DFT results

| compound | case | method | E(HOMO) [eV] | LUMO energy level (E_LUMO, potentially a diffuse state) [eV] | solvation energy ΔE_solv in implicit solvent [kJ/mol] | dipole moment in the center-of-mass frame [D] |
|---|---|---|---|---|---|---|
| aqueous [As(H2PO4)2(OH)4]⁻ | octahedral, singlet, ligand bound by 2 phosphoryl O, protonated at phosphoryl O ×4; ligand, in any protonation state: phosphate | ωB97M-V/SMD//B3LYP-D4 with no outer waters | -10.744 | 0.482 | -309.1 | 16.75 |
| aqueous [Ce(C5H8NO2)(H2O)7]²⁺ | tricapped trigonal prismatic, doublet, ligand bound by 1 amine N and 1 carboxyl O; ligand, in any protonation state: L-prolinate | ωB97M-V/SMD//B3LYP-D4 with no outer waters | -8.884 | 0.293 | -991.2 | 19.02 |